First-principles data

Ga12Pt6Ba (R-3m)
functional: DFT (r2SCAN)
interband contribution to ε_2 at 0.5 eV: 56
interband contribution to ε_2 at 0.75 eV: 40
interband contribution to ε_2 at 1 eV: 40
interband contribution to ε_2 at 1.25 eV: 42
interband contribution to ε_2 at 1.5 eV: 40
interband contribution to ε_2 at 2 eV: 28

Y3MgAu4 (R-3m)
functional: DFT (r2SCAN)
interband contribution to ε_2 at 0.5 eV: 98
interband contribution to ε_2 at 0.75 eV: 62
interband contribution to ε_2 at 1 eV: 32
interband contribution to ε_2 at 1.25 eV: 16
interband contribution to ε_2 at 1.5 eV: 10
interband contribution to ε_2 at 2 eV: 7.0

Zn2Ir4TiMg (P4/mmm)
functional: DFT (r2SCAN)
interband contribution to ε_2 at 3 eV: 18
interband contribution to ε_2 at 5 eV: 7.8

Au3Pd2Ba (P6/mmm)
functional: DFT (r2SCAN)
interband contribution to ε_2 at 3 eV: 11
interband contribution to ε_2 at 5 eV: 4.1

Sc3Y2Se6 (C2/m)
functional: DFT (r2SCAN)
interband contribution to ε_2 at 3 eV: 2.8
interband contribution to ε_2 at 5 eV: 8.5

PtHoSi (Pnma)
functional: DFT (r2SCAN)
interband contribution to ε_2 at 0.5 eV: 37
interband contribution to ε_2 at 0.75 eV: 24
interband contribution to ε_2 at 1 eV: 18
interband contribution to ε_2 at 1.25 eV: 17
interband contribution to ε_2 at 1.5 eV: 20
interband contribution to ε_2 at 2 eV: 14

ThRhSiH (P4/nmm)
functional: DFT (r2SCAN)
interband contribution to ε_2 at 0.5 eV: 32
interband contribution to ε_2 at 0.75 eV: 23
interband contribution to ε_2 at 1 eV: 21
interband contribution to ε_2 at 1.25 eV: 18
interband contribution to ε_2 at 1.5 eV: 18
interband contribution to ε_2 at 2 eV: 18

GaCo5Ti4 (P4/mmm)
functional: DFT (r2SCAN)
interband contribution to ε_2 at 0.5 eV: 47
interband contribution to ε_2 at 0.75 eV: 24
interband contribution to ε_2 at 1 eV: 12
interband contribution to ε_2 at 1.25 eV: 12
interband contribution to ε_2 at 1.5 eV: 16
interband contribution to ε_2 at 2 eV: 21

In4Ag4Sr (I4/m)
functional: DFT (r2SCAN)
interband contribution to ε_2 at 3 eV: 8.2
interband contribution to ε_2 at 5 eV: 2.9

In2AuPtSr (P4/nmm)
functional: DFT (r2SCAN)
interband contribution to ε_2 at 0.5 eV: 75
interband contribution to ε_2 at 0.75 eV: 48
interband contribution to ε_2 at 1 eV: 35
interband contribution to ε_2 at 1.25 eV: 27
interband contribution to ε_2 at 1.5 eV: 27
interband contribution to ε_2 at 2 eV: 15

Al5Ag4Ba2Li (Amm2)
functional: DFT (r2SCAN)
interband contribution to ε_2 at 0.5 eV: 60
interband contribution to ε_2 at 0.75 eV: 41
interband contribution to ε_2 at 1 eV: 32
interband contribution to ε_2 at 1.25 eV: 25
interband contribution to ε_2 at 1.5 eV: 26
interband contribution to ε_2 at 2 eV: 25

SnAg2SbS4 (Pmn21)
functional: r2SCAN+rVV10
interband contribution to ε_2 at 0.5 eV: 44
interband contribution to ε_2 at 0.75 eV: 11
interband contribution to ε_2 at 1 eV: 6.5
interband contribution to ε_2 at 1.25 eV: 8.6
interband contribution to ε_2 at 1.5 eV: 12
interband contribution to ε_2 at 2 eV: 14

Rh6Y2BC (Fm-3m)
functional: DFT (r2SCAN)
interband contribution to ε_2 at 0.5 eV: 7.8
interband contribution to ε_2 at 0.75 eV: 4.1
interband contribution to ε_2 at 1 eV: 7.5
interband contribution to ε_2 at 1.25 eV: 20
interband contribution to ε_2 at 1.5 eV: 35
interband contribution to ε_2 at 2 eV: 24

Pd5Ba2Sb (I4mm)
functional: DFT (r2SCAN)
interband contribution to ε_2 at 0.5 eV: 22
interband contribution to ε_2 at 0.75 eV: 14
interband contribution to ε_2 at 1 eV: 7.6
interband contribution to ε_2 at 1.25 eV: 12
interband contribution to ε_2 at 1.5 eV: 24
interband contribution to ε_2 at 2 eV: 16

Zr3CTe3 (P21/m)
functional: DFT (r2SCAN)
interband contribution to ε_2 at 3 eV: 10
interband contribution to ε_2 at 5 eV: 10

Zn2Rh3Zr3 (P63/mcm)
functional: DFT (r2SCAN)
interband contribution to ε_2 at 0.5 eV: 130
interband contribution to ε_2 at 0.75 eV: 77
interband contribution to ε_2 at 1 eV: 43
interband contribution to ε_2 at 1.25 eV: 31
interband contribution to ε_2 at 1.5 eV: 25
interband contribution to ε_2 at 2 eV: 21

BiGaBa2Sb (Pmmn)
functional: r2SCAN+rVV10
interband contribution to ε_2 at 0.5 eV: 2.7
interband contribution to ε_2 at 0.75 eV: 1.5
interband contribution to ε_2 at 1 eV: 2.5
interband contribution to ε_2 at 1.25 eV: 4.4
interband contribution to ε_2 at 1.5 eV: 8.1
interband contribution to ε_2 at 2 eV: 10

Sn12AgCa3 (P4/mmm)
functional: DFT (r2SCAN)
interband contribution to ε_2 at 0.5 eV: 239
interband contribution to ε_2 at 0.75 eV: 152
interband contribution to ε_2 at 1 eV: 80
interband contribution to ε_2 at 1.25 eV: 51
interband contribution to ε_2 at 1.5 eV: 36
interband contribution to ε_2 at 2 eV: 17

Cu3HfSe4 (P-43m)
functional: DFT (r2SCAN)
interband contribution to ε_2 at 0.5 eV: 11
interband contribution to ε_2 at 0.75 eV: 3.8
interband contribution to ε_2 at 1 eV: 2.5
interband contribution to ε_2 at 1.25 eV: 2.4
interband contribution to ε_2 at 1.5 eV: 1.3
interband contribution to ε_2 at 2 eV: 1.4

AlZn2Au8 (C2/m)
functional: DFT (r2SCAN)
interband contribution to ε_2 at 0.5 eV: 103
interband contribution to ε_2 at 0.75 eV: 54
interband contribution to ε_2 at 1 eV: 36
interband contribution to ε_2 at 1.25 eV: 28
interband contribution to ε_2 at 1.5 eV: 21
interband contribution to ε_2 at 2 eV: 13

AgCu4Dy (F-43m)
functional: DFT (r2SCAN)
interband contribution to ε_2 at 3 eV: 9.3
interband contribution to ε_2 at 5 eV: 5.8

PdRhCaAs2 (I-4m2)
functional: DFT (r2SCAN)
interband contribution to ε_2 at 3 eV: 11
interband contribution to ε_2 at 5 eV: 5.8

Ga2Mg2La (P4/mmm)
functional: DFT (r2SCAN)
interband contribution to ε_2 at 3 eV: 10
interband contribution to ε_2 at 5 eV: 7.2

Zn3Mg6Sr2 (P-62m)
functional: DFT (r2SCAN)
interband contribution to ε_2 at 0.5 eV: 94
interband contribution to ε_2 at 0.75 eV: 50
interband contribution to ε_2 at 1 eV: 46
interband contribution to ε_2 at 1.25 eV: 25
interband contribution to ε_2 at 1.5 eV: 15
interband contribution to ε_2 at 2 eV: 5.7